Within GW (G0W0 from PBE), ordered In₀.₂₅Ga₀.₇₅Se₀.₇₅S₀.₂₅ (P3m1) is found to have a calculated lowest direct bandgap of 1.521 eV.

Within DFT (PBEsol), AlTaO4 (P-4m2) is found to have a calculated lowest direct bandgap of 3.111 eV.